DFT results

compound, symmetry, case, functional, E_vac − E_F [eV]
Ta4Mo3(11-20) surface, "R3m, No. 160", t_film = 6.8 Å, HSE06, 4.8